{"compound": "reduced-density amorphous InGaZnO4 (ρ = 5.53 g cm⁻³)", "system": "O atom (neighbours Ga at 1.84 Å (which has 3 O), Ga at 1.84 Å (4 O), Zn at 2.04 Å (5 O); 2.45 Å from the defect) at an O vacancy with one H 2.3 Å away (charge 0; as H on metal; the missing O was bonded to 1 Ga and 2 Zn; the metals nearest to the vacant site are Ga at 1.6 Å, Zn at 2.0 Å, Zn at 2.7 Å, Ga at 3.0 Å and Ga at 3.7 Å)", "method": "DFT (r2SCAN)", "remark": "not checked against measurements; a learned potential made the glass; the structure isn't a minimum in HSE06; it may ionize in a larger cell; this form is never the stable one in HSE06", "isotropic ¹⁷O hyperfine coupling [MHz]": -40.3, "principal ¹⁷O hyperfine value (smallest in size) [MHz]": -31.2, "principal ¹⁷O hyperfine value (middle in size) [MHz]": -31.6, "principal ¹⁷O hyperfine value (largest in size) [MHz]": -58.2}